DFT results

compound & system & functional & remark & spin-up areal resistance [fΩ m²] & spin-down specific resistance [fΩ m²] \\
\hline
Co in fcc Ir (at the Σ3 (111)[1-10] coherent twin STGB) & taking the place of iridium atoms, 5.21 solute atoms per square nanometre & r2SCAN + Landauer transport & this method missed its lab check on pure metals' clean boundaries; what a magnetic solute adds depends strongly on the functional; may not be converged & 0.972 & 0.478 \\